Simulation summary

r2SCAN+rVV10 predicts that NaAsBr4 (space group C2/c, no. 15) has an E_above_hull of 37 meV/atom, an atomisation energy per atom of 2.57 eV per atom and a calculated density of 3.92 g/cc.
r2SCAN with HSE06 band edges predicts that a P dopant on a Si site (PSi) in β-MoSi2 (at the allowed chemical potentials that minimize its formation energy) has a formation energy (charge +1, Fermi level at VBM) of 0.88 eV and a formation energy (charge 0, Fermi level at VBM) of 1.42 eV.
r2SCAN+rVV10 with HSE06 band edges predicts that P on S's site in ZrS3 (space group Cmcm) (site 8g at 0.2 0.91 0.25) has a (1-/0) charge transition level above the VBM of 1.18 eV and a (1-/0) charge transition level below the CBM of 0.64 eV.
HSE06 gives the (100) face of Cs6GaSb3 (space group P21/m, no. 11) (top layer Cs, then Cs and Cs, from the bulk band edges) an E_vac − E_CBM of 1.0 eV.
HSE06 gives the Mg-O pair (MgGa–OP) in zinc blende GaP a binding energy of the complex for Fermi level at the valence band maximum (isolated defects minus complex) of 1.39 eV, a binding energy of the complex for Fermi level in the middle of the gap (isolated defects minus complex) of 1.39 eV, a binding energy of the complex for Fermi level at the conduction band minimum (isolated defects minus complex) of 0.73 eV and a binding energy of the complex for neutral defects (isolated defects minus complex) of 2.77 eV.
HSE06 gives Hf on Si's site next to Mg on Si's site in α-quartz SiO2 (space group P3221) (remark: the host may rearrange around Hf_Si–Mg_Si(0); the host may rearrange around Mg_Si(0)) a binding energy of the complex for (Hf_{Si}-Mg_{Si})^{×} formed from Hf_{Si}^{×} + Mg_{Si}^{×} (isolated defects minus complex) of 1.98 eV.
r²SCAN predicts that the (010) face of CsCeF5 (space group P21/c, no. 14) (top layer 2 Cs, then 4 F) has a displacement of surface cesium atoms away from the middle of the slab of -0.38 Å.
r²SCAN gives the (10-11) face of Ag6PtF12 (space group R-3, no. 148) (top layer F, then AgF) an azimuthally averaged tensile surface stress of -0.1 N/m.
r2SCAN with HSE06 band edges gives a C dopant on a N site (CN) in ordered Ga0.125Al0.875N (space group Cm, no. 8) (2a site (0.81, 0, 1), most favorable growth conditions for the defect) a formation energy ΔEf with the Fermi level at the center of the bandgap of 2.67 eV.
r2SCAN+rVV10 with HSE06 band edges gives an As vacancy (VAs) in Sb2AsS2 (space group C2/m, no. 12) (at the allowed chemical potentials that minimize its formation energy) a formation energy (charge +1, Fermi level at VBM) of 0.99 eV and a formation energy (charge -1, Fermi level at VBM) of 2.03 eV.
r2SCAN with HSE06 band edges gives Se vacancy in AgCuHgSiSe4 (space group I-4) a (0/2+) charge transition level above the VBM of 0.14 eV and a (0/2+) charge transition level below the CBM of 0.71 eV.
HSE06 gives an I dopant on a Se site (ISe) in ordered Sn0.75Ge0.25Se (space group Pm, no. 6) (at (0.4, 0, 0.25), Wyckoff 1a) a (0/1+) charge transition level above the VBM of 0.95 eV and a (0/1+) charge transition level below the CBM of 0.00 eV.
DD-RSH-CAM predicts that an O interstitial (O_{i}) in SmBO3 (space group P-1, no. 2) (remark: further charges may be stable; 4f levels left out) has a (1-/0) charge transition level above the VBM of 3.64 eV, a (1-/0) charge transition level below the CBM of 5.17 eV, a (2-/1-) charge transition level above the VBM of 3.66 eV and a (2-/1-) charge transition level below the CBM of 5.15 eV.
r²SCAN gives SrMg2N2 (space group P-3m1, no. 164) a cell volume per atom of 14 Å3/atom.
r2SCAN with HSE06 band edges predicts that a F dopant on a Te site (FTe) in ordered CuGaTe0.5S1.5 (space group C2, no. 5) (at the allowed chemical potentials that minimize its formation energy) has a formation energy (charge +1, Fermi level at VBM) of 0.51 eV, a formation energy (charge 0, Fermi level at VBM) of 1.86 eV and a formation energy (charge -1, Fermi level at VBM) of 2.96 eV.
r²SCAN gives the (001) face of BaPt2InSn (space group P21/m, no. 11) (top layer Ba, then Pt) an E_vac − EF of 1.7 eV.